First-principles data

We ran B3LYP-D4/C-PCM on the second transition state in the aqueous cleavage of the Zn-O bond of Zn(OH)(H2O)2-OSn(OH)3 (a cluster model of an oxide of In, Ga, Zn or Sn, such as IGZO or ITO) by HCl (3 further explicit waters, etchant at 1 mol/L, its parts already together, a path on which the metal first binds the new group; at this point: Zn-O breaks) and found that its interatomic distance r(Zn-O) for the bond to the departing group is 2.944 Å and its magnitude of the imaginary vibrational frequency is 61 1/cm.

We ran B3LYP-D4/C-PCM on the transition state in the aqueous cleavage of the Zn-O bond of Zn(OH)(H2O)2-OGa(OH)2(H2O) (a cluster model of an oxide of In, Ga, Zn or Sn, such as IGZO or ITO) by OH⁻ (3 further explicit waters, etchant at 1 mol/L, hydrolysis; at this point: Zn-O breaks) and found that its interatomic distance r(Zn-O) for the bond to the departing group is 2.832 Å and its magnitude of the imaginary vibrational frequency is 71 1/cm.